First-principles data

When half-Heusler HfIrSb (at T = 300 K) is calculated with DFT-r2SCAN, the median free path (heat carriers) is 54 nm, the median speed (heat carriers) is 2.2 km/s and the median lifetime (heat carriers) is 24 ps.
We ran DFT-HSE06 on Ba3LaBiS6 (R-3c, #167) and found that its electronic permittivity is 5.74, its refractive index is 2.40, its birefringence is 0.179, its reflectance below the gap is 0.169 and its electronic polarisability is 46.1 Å³ per formula unit.